Calculated properties

Crystal, Symmetry, System, Functional, Result
yttrium gallium aluminum nitride (YGaAlN3), Cc, -, DFT (PBE), mean bond length at the Al site for 4-fold coordination 1.906 Å
VO2, -, "(100) film, about 9 Å thick", DFT (PBE), workfunction 5.80 eV